Calculations on one Re atom on suspended single-layer 1T-TiS2 with a closest-spaced pair of V_S, one per face with HSE06+rVV10 on r²SCAN+rVV10 geometries (remark: not checked against measurements; the empty opening is metastable; assumes that the spin changes freely; a lower state that displaces an atom of the sheet isn't counted) yield a penetration barrier through the sheet from the most stable site of 1.47 eV. With CCSD(T)//ωB97X-D3(BJ), we obtain for the gas-phase dissociative electron attachment e⁻ + RhCp(C2H4) → Rh(C2H4) + Cp⁻ (remark: not checked against measurements; some of this molecule's thresholds have a large triples correction) a 0 K thermochemical threshold energy of 1.72 eV. Calculations on the Al_Ti-H_i associate in tetragonal strontium titanate in I4/mcm (charge +1, spin 1/2, about C1 symmetry, nucleus: Al with 6 O at 1.85 to 2.06 Å and 1 H at 2.06 Å, part of the defect, 1.89 Å from the atom with the most spin) with r²SCAN on HSE06 geometries (remark: some of the distortion may be the host's own; the isotropic part lacks core polarization) yield an isotropic component of the aluminum-27 hyperfine interaction of -22.4 MHz and an axial part b of the aluminum-27 hyperfine interaction (A∥ = A_iso + 2b) of -0.51 MHz. Calculations on a single Ru adatom on Si(100)-(2×1), with one OH and one H on each dimer, and every OH on the same side of the row (including any reaction with the surface) with PBEsol (remark: the same calculation in r2SCAN+rVV10 missed its lab check; may include a change of the surface itself; an atom lies within the surface; it reacts with the surface, and a lower structure may well be missing) yield an adatom adsorption energy vs. free atom, sign chosen so that positive means bound of 6.84 eV. Calculations on an O atom (of a hydroxyl; neighbours In at 2.18 Å (which has 5 O), In at 2.20 Å (6 O), Zn at 2.38 Å (5 O); H at 0.998 Å; 1.0 Å from the defect) at interstitial H (charge +1; as a hydroxyl; nearest metals Zn at 2.4 Å, Ga at 2.4 Å, In at 2.4 Å, In at 2.5 Å and Zn at 2.6 Å) in amorphous oxide with a metal composition of In:Ga:Zn = 5:1:3 (1 eV broadening, energy scale calibrated to ZnO's measured peak) with r²SCAN with half a core hole (remark: not checked against measurements; a learned potential made the glass) yield an absolute height of the 1st of 3 peaks in the oxygen K-edge absorption spectrum of 0.92 Mb, a X-ray absorption cross-section σ at the 2nd of 3 O K-edge peaks of 1.26 Mb and an O K-edge absorption cross section at the 3rd of 3 peaks of 1.26 Mb. With HISS, we obtain for a vacancy of O next to a vacancy of Zr in HfZrO4 in Pc (on the O site with 1 Hf + 2 Zr neighbours at a mean 2.11 Å, net spin 0 μB at charge 0 and 1 μB at charge -1) (remark: one charge is never the lowest (negative U); one vibration describes it poorly; such values missed their lab check) a ħΩ (charge 0, 0/-1 configuration coordinate) of 84 meV, an electron–phonon coupling strength (Huang–Rhys factor) in charge state -1, from the geometry of charge state 0 of 120 and a ħΩ (charge -1, 0/-1 configuration coordinate) of 33 meV. Calculations on Sc on Hf's site next to a vacancy of O in monoclinic HfO2 in P21/c (in its lowest form at each charge) with DD-r²SCAN (remark: not checked against measurements) yield a lowest of the three principal elastic dipole components, charge +1, Fermi level pinned to the VBM (positive = lattice dilation) of -5.3 eV, a middle of the three eigenvalues of the elastic dipole P, charge state q = +1, Fermi level pinned at the VBM, P > 0 for expansion of -0.5 eV and a largest elastic dipole eigenvalue at charge +1, Fermi energy at the valence-band maximum (positive if the lattice expands) of 2.3 eV. With r²SCAN+rVV10, we obtain for a shorted metal-ferroelectric-metal structure of Pca2_1 ZrO2(001) with O-terminated RuO2(100) as top and bottom electrodes (8 cation planes thick, rutile RuO2 strained to fit the film, abrupt single-domain model, polarization counted from cubic fluorite, polarized from bottom to top, with one O moved from the film's outermost layer into the electrode at the top interface, one per 80 Å², neutral cell, planes counted from the interface that the polarization points away from) (remark: not checked against measurements; an electrode reconstructed; the film's middle turned into the tetragonal phase) a change in band position relative to the Fermi level in cation plane 7 on introducing the defect of -0.17 eV and a change in band position relative to the Fermi level in cation plane 8 on introducing the defect of -0.13 eV. Calculations on layered hexagonal AlN doped with 33.3 cat% Y, held flat (clamped to the wurtzite phase's (0001) plane at -1% biaxial strain, one quasi-random Al32Y16N48 cell) with HSE06 on r²SCAN+rVV10 geometries (remark: this method missed its lab check) yield a calculated energy band gap (counting any defect levels) of 2.98 eV. With r²SCAN+rVV10 on rev-vdW-DF2 geometries, we obtain for an ordered monolayer of the thiol C10H5F17S (R-SH → RS* + ½ H2, R = 1H,1H,2H,2H-perfluorodecyl) on unpassivated θ-TaN(0001), Ta-terminated (2.69 molecules per nm², 1 per cell) (remark: this kind of calculation missed its lab check; such changes were mostly too negative) an overlayer-induced change in work function ΔW of -0.85 eV. Calculations on the aqueous reaction in which water splits the P-O bond of PO(OH)2-OSi(OH)3 (a molecular model of phosphosilicate glass) (3 further explicit waters, in pure water, associative path) with ωB97M-V/C-PCM//B3LYP-D4 (remark: this method missed its lab check) yield a relative Gibbs energy of the post-reaction complex (25 °C, separated reactants as zero) of -5.3 kJ/mol. Calculations on Ta_Ti in rutile titanium dioxide in P42/mnm (net spin 0 μB at charge +1 and 1 μB at charge 0) with DD-r²SCAN (remark: depends on the cell's size; the host also self-traps holes; such values missed their lab check) yield an emission bandwidth at 0 K for hole capture by a center of charge 0 of 0.53 eV. With PBEsol, we obtain for Ru at the Σ7 (321)[-111] symmetric tilt grain boundary in fcc Cu (substituting for Cu, 1.05 solute atoms per nm²) (remark: the functionals differ on the solute's moment) a Ru solute magnetic moment of 0.00 Bohr magnetons. With optB86b-vdW on r²SCAN geometries, we obtain for Pd_N in W2N (ditungsten nitride) in I41/amd (remark: not checked against measurements; the host's order may not be its lowest) a defect formation energy of dissolved Pd, chemical potentials set by bulk Pd and N2 of 6.35 eV. With r2SCAN, we obtain for an O atom (bonded to 1 In, 1 Ga and 2 Zn; 3.04 Å from the defect) at an O vacancy holding one H (charge -1; as H on metal; the missing O was bonded to 1 In, 1 Ga and 1 Zn; nearest metals In at 1.8 Å, Zn at 2.1 Å, Ga at 2.3 Å, In at 3.2 Å and In at 3.3 Å) in amorphous oxide with a metal composition of In:Ga:Zn = 2:3:1 (remark: such values missed their lab check; a learned potential made the glass; it may ionize in a larger cell; metals trap two of the electrons, and in HSE06 such forms are almost never as stable as charge +1; includes a lasting rearrangement of the glass) a ¹⁷O quadrupole coupling constant (C_Q) of -2.58 MHz and an asymmetry parameter of the nuclear quadrupole interaction of 0.71. Calculations on gaseous NbF5(NHMe2) (name: (dimethylamine)pentafluoroniobium) with G0W0@ωB97X-D3(BJ)//ωB97X-D3(BJ) (remark: not checked against measurements) yield a binding energy of the occupied level numbered 13 from the HOMO, degenerate sets counted once of 16.8 eV, a binding energy of the occupied level numbered 14 from the HOMO, degenerate sets counted once of 17.3 eV, a binding energy of the occupied level numbered 15 from the HOMO, degenerate sets counted once of 17.5 eV, a binding energy of the occupied level numbered 16 from the HOMO, degenerate sets counted once of 18.3 eV, a binding energy of the occupied level numbered 17 from the HOMO, degenerate sets counted once of 22.4 eV and a binding energy of the occupied level numbered 18 from the HOMO, degenerate sets counted once of 24.2 eV. Calculations on Tc_Si in β-silicon nitride (charge -2, spin 1/2, about C1 symmetry, nucleus: Si with 4 N at 1.64 to 1.77 Å, 3.03 Å from the atom with the most spin) with r²SCAN on HSE06 geometries (remark: the isotropic part lacks core polarization) yield a ²⁹Si Fermi contact term of -16.5 MHz and an axial component b of the ²⁹Si hyperfine tensor (A∥ = a + 2b) of -1.19 MHz. Calculations on an O atom (bonded to 1 Ga and 2 Zn; 2.59 Å from the defect) at interstitial H (charge -1; as H on metal; nearest metals Ga at 1.7 Å, Zn at 1.7 Å, Ga at 2.6 Å, Zn at 2.9 Å and Zn at 3.3 Å) in amorphous oxide of Ga and Zn in the atomic ratio 1:2 with HSE06 on r²SCAN geometries (remark: such values missed their lab check; a learned potential made the glass; usually not the lowest form at this charge) yield a ¹⁷O quadrupole coupling constant (C_Q) of 5.15 MHz. Calculations on vacancy-mediated Mn diffusion in Al3Ni2 in P-3m1 (on Al's site, paired with a vacancy of Al) with r2SCAN (remark: not checked against measurements) yield a binding energy of the solute–vacancy pair (positive values mean binding) of 0.00 eV. With optB88-vdW//rev-vdW-DF2, we obtain for SiH3Cl* → SiH2Cl* + H* on a NiSi(111) slab (Ni/Si-terminated) with a preadsorbed Cp coverage of 1.9 nm⁻² (1.54 nm² cell) (remark: the same calculation in rev-vdW-DF2 missed its lab check on clean surfaces' barriers; the surface itself rearranges; it binds differently on the clean surface; the clean surface's cell may differ in width; the clean surface's value is doubtful) a ΔE_a,app (covered − clean), with gas-phase reference states of 0.00 eV. With r²SCAN+rVV10//rev-vdW-DF2, we obtain for MoBr4(a) → MoBr3(a) + Br(a) on Si-terminated Mo3Si(110) predosed to a coverage of 7.4 Cl atoms/nm² (1.35 nm² cell) (remark: the same calculation in rev-vdW-DF2 missed its lab check on clean surfaces' barriers; the layer rearranges into a higher form than its reference, and a lower one may exist; any barrier to entering the layer is left out) an E_TS − E(gas-phase reactant) of -0.64 eV. With PBEsol, we obtain for the open step along [11-2] on the N-terminated (111) surface of TiN (titanium nitride) in Fm-3m (unreconstructed, one layer high, from the vicinal (243) surface with terraces 8.9 Å wide, lowest-energy edge termination in PBEsol at midway chemical potentials, whose least coordinated atom is N with 3 neighbours, with 1 fewer N atom per period than the crystal and its terraces would have, for the Ti atom with 5 neighbours within 2.53 Å) an outward displacement from the bulk position normal to the vicinal surface of -0.07 Å, an average relative bond-length change Δd/d_bulk of -3.8 % and a centre of gravity of the occupied d states referenced to the Fermi energy of -3.67 eV. Calculations on the etch step (*O)SiF(CH3)2 + HF(g) + H2O(g) → *OH + H2O(g) + SiF2(CH3)2(g) (HF breaking the last Si-O back bond, with H2O as the proton's relay) on single-silanol-terminated (101) surface of α-cristobalite SiO2 with a hydroxyl density of 4.9 nm⁻² (1.63 nm² cell) with r²SCAN+rVV10 yield a dipole moment change Δμ_z per cell (z pointing out of the surface, after minus before the step, any volatile product removed) of -0.32 e Å. With r²SCAN+rVV10, we obtain for the band of the bend of OH bonded to Al and In (the higher in wavenumber of 2 such; one mode per cell) at the reacting site after the step O-H* + AlMe3 → O-AlMe2* + CH4 on a-InGaZnO4 terminated by OH at an areal density of 6.9 nm⁻² (1.2 nm² cell) (remark: not checked against measurements; one small patch, and a learned potential made the glass; the product may have lower forms) an integrated IR absorption intensity per cell, polarised along the surface normal of 68 km/mol.